compound	case	functional	remark	infrared intensity (per cell, summed over both in-plane directions) [km/mol]
α-cristobalite SiO₂(101) surface with 4.9 single silanol groups per nm²	band of the O-H stretch of weakly hydrogen-bonded OH bonded to Si (the higher in wavenumber of 2 such; 2 modes per cell) at the reacting site before the step O-H* + Hf(MeCp)2Me(OMe) → O-Hf(MeCp)2(OMe)* + CH4, 1.6 nm² cell	GGA-PBEsol	not checked against measurements; rough, from few k-points	790